DFT results

F⁻(aq) with NH₄⁺(aq) cleaving the Si-Si bond of SiF₂-Si on an edge of a ten-atom silicon cluster capped with H modelling a (100) surface, with 3 extra water molecules treated explicitly, 1 mol L⁻¹ preassembled etchant, via an associative pathway by ωB97M-V/SMD//B3LYP-D4 (remark: this method missed its lab check; in ωB97M-V/SMD it lies below a neighboring minimum, so is no barrier from that side) => Gibbs energy of the third transition state relative to the separated reactants (Si-O forms, 25 °C) 33.2 kJ/mol
reaction SiH(SiH₃)₂-SiH₃ + HF₂⁻ (Si-Si cleavage, aqueous, Si cluster model), cluster-continuum, 1 added explicit waters, etchant at 1 M, addition–elimination via an adduct by ωB97M-V/C-PCM//B3LYP-D4 (remark: this method missed its lab check; in ωB97M-V/SMD it lies below a neighboring minimum, so is no barrier from that side; with so few waters the separated reactants lie too high, so the etchant seems too reactive) => Gibbs energy of the third transition state relative to the separated reactants (H transfer, 25 °C) 101.1 kJ/mol
aqueous Si-N scission of Si(OH)F₂-NHSiH₃ (SiN cluster model) by 2 HF, with 3 extra water molecules treated explicitly, 1 mol L⁻¹ preassembled etchant, via an associative pathway by ωB97M-V/C-PCM//B3LYP-D4 (remark: this method missed its lab check; no saddle was found, so a constrained structure stands in for it) => Gibbs energy of the third transition state relative to the separated reactants (Si-N breaks, 25 °C) -0.1 kJ/mol
Hf–O bond cleavage in HfF₃-OHf(OH)₃ (a cluster model of HfO₂) by H₂O₂ in aqueous solution with the reagent's O–O bond left intact, 3 additional explicit H₂O, etchant at 1 mol L⁻¹, path starting with binding of the new group at the metal center by ωB97M-V/C-PCM//B3LYP-D4 (remark: this method missed its lab check; in ωB97M-V/SMD it lies below a neighboring minimum, so is no barrier from that side; includes the metal's uptake of water; the metal may hold too few waters; forms with a further bridge, which can be much lower, were left out) => Gibbs energy of the third transition state relative to the separated reactants (H transfer, 25 °C) -176.8 kJ/mol
the aqueous cleavage of the Ti-O bond of Ti(OSiH3)2(OH)-OSiH3 (a cluster model of a silicate of Ti) by F⁻, 3 further explicit waters, etchant at 1 mol/L, a path on which the metal first binds the new group by LC-ωPBE-D3(BJ)/SMD//B3LYP-D4 (remark: this method missed its lab check; the vibrations don't confirm a saddle; includes the metal's uptake of water; the metal may hold too few waters; forms with a further bridge, which can be much lower, were left out) => Gibbs energy of the third transition state relative to the separated reactants (Ti-O breaks, 25 °C) 24.8 kJ/mol
gallium silicate wet-etch step in which aqueous HF₂⁻ cleaves the Ga–O bond of the model cluster [Ga(OH)₃-OSi(OH)₃]⁻, 3 additional explicit H₂O, etchant at 1 mol L⁻¹, path starting with binding of the new group at the metal center by ωB97M-V/C-PCM//B3LYP-D4 (remark: this method missed its lab check; continuum solvation is poor at so high a charge; includes the metal's uptake of water; the metal may hold too few waters; forms with a further bridge, which can be much lower, were left out) => Gibbs energy of the third transition state relative to the separated reactants (Ga-O breaks, 25 °C) 25.6 kJ/mol
neutral Si–Ge bond hydrolysis in Si(GeH₃)(OH)₂–GeH₃ (SiGe cluster model) in water, in neat water with 6 additional explicit waters, associative route by ωB97M-V/C-PCM//B3LYP-D4 (remark: this method missed its lab check; in ωB97M-V/SMD it lies below a neighboring minimum, so is no barrier from that side) => Gibbs energy of the third transition state relative to the separated reactants (H transfer, 25 °C) 41.9 kJ/mol
the aqueous cleavage of the Si-Si bond of SiH3-SiH3 (a cluster model of silicon) by F⁻, 1 further explicit water, etchant at 1 mol/L, associative path by PBE0-D3(BJ)/SMD//B3LYP-D4 (remark: this method missed its lab check; no saddle was found, so a constrained structure stands in for it; with so few waters the separated reactants lie too high, so the etchant seems too reactive) => Gibbs energy of the third transition state relative to the separated reactants (Si-O forms, 25 °C) 58.1 kJ/mol